Computed values

* intermetallic Zr6FeCd5 (Immm): DFT (PBEsol) (remark: without LO-TO splitting) ω_max(Γ) 214 cm⁻¹
* intermetallic Ta2Au9Ni (P4/mmm): EAM (force field) (remark: doubtful: it relaxed to a cell whose proportions differ from the given one's by over 8%; without LO-TO splitting) ω_max(Γ) 143 cm⁻¹
* strontium titanium hydride SrTiH4 (R-3m), at 8 gigapascals: hybrid DFT (HSE06) (remark: without LO-TO splitting) ω_max(Γ) 1680 cm⁻¹
* intermetallic ZrTi2W (P4/mmm): EAM (force field) (remark: without LO-TO splitting) ω_max(Γ) 252 cm⁻¹